Q: What does HSE06 give for a tungsten atom occupying an aluminum lattice site in AlN (charge +1, spin 1, about C3v symmetry, nucleus: N with 4 Al at 1.91 to 1.99 Å and 1 W at 2.72 Å, 2.72 Å from the atom with the most spin)?
A: The ¹⁴N isotropic hyperfine coupling constant is -0.42 MHz, the axial part b of the ¹⁴N hyperfine interaction (A∥ = a_iso + 2b) is -0.10 MHz, the ¹⁴N quadrupole coupling constant e²qQ/h is 0.99 MHz, the asymmetry of the EFG tensor is 0.00, the spin-up minus spin-down electron count in the atom's Voronoi cell is 0.009 electrons and the p contribution to the site's PAW-sphere spin magnetisation is -0.003 electrons.

Task: estimate the DD-PBE0 on HSE06 geometries result for Cd on Ga's site next to interstitial Ga in wurtzite GaN (space group P63mc) (charge +1, spin 1/2, about Cs symmetry, nucleus: N with 4 Ga at 1.94 to 1.97 Å, 2.79 Å from the atom with the most spin) (remark: this charge is never the stable one).
Answer: ¹⁴N isotropic hyperfine coupling constant 28.5 MHz, axial part b of the ¹⁴N hyperfine interaction (A∥ = a_iso + 2b) 2.94 MHz, ¹⁴N quadrupole coupling constant e²qQ/h 0.62 MHz and spin-up minus spin-down electron count in the atom's Voronoi cell 0.064 electrons